Calculated properties

| Formula | Case | Method | Remark | Electron affinity [eV] |
|---|---|---|---|---|
| InS | 2D slab, 180°-twisted bilayer with S in the hollow position | HSE06@PBE | - | 4.48 |
| Bi2Te3 | sheet, two layers, turned 180°, Te over Te | HSEsol | - | 4.35 |
| BiSbTe3 | 2D slab, bilayer, parallel stacking, Te over Sb | PBE+D3(BJ) | doubtful | 4.23 |
| CrPCl | sheet, two layers, parallel, P over Cl | r2SCAN+rVV10 | doubtful: the smearing may have much effect on the result | 6.71 |
| MoS2 | 2D slab, 180°-twisted bilayer, S-on-S stacking | LDA | - | 4.36 |
| CdCl2 | 2D slab, bilayer, parallel stacking, Cl above subsurface Cl | LDA | - | 4.69 |
| Bi2MnTe4 | 2D slab, bilayer, parallel stacking, Te above subsurface Te | PBE+rVV10L+U | - | 3.99 |
| PtSSe | 2D slab, double layer, interlayer rotation 180°, Se at the Pt top site | PBE+D3(BJ) | doubtful | 5.36 |
| ordered In0.5Ga0.5Te | 2D slab, bilayer, 0° twist, Te at the hollow site | HSEsol | doubtful | 4.03 |
| InSe | 2D slab, 180°-twisted bilayer with Se in the hollow position | SCAN | - | 4.58 |
| Ge2SbBiSe5 | 2D slab, bilayer, parallel stacking, Se over Sb | RPBE | doubtful | 4.28 |
| MgI2 | 2D slab, two monolayers in the same orientation, iodine above iodine | r2SCAN+D3(BJ) | - | 2.48 |
| PbSe | sheet, two layers, parallel, Pb over Se | rev-vdW-DF2 | doubtful | 5.97 |
| SnSb2Te4 | 2D slab | LDA | - | 4.66 |
| ordered In0.5Ga0.5S | 2D slab, 180°-twisted bilayer with S in the hollow position | LDA | doubtful | 4.64 |
| WS2 | 2D slab, double layer, interlayer rotation 180°, S at the W top site | PBE+D3(BJ) | - | 3.92 |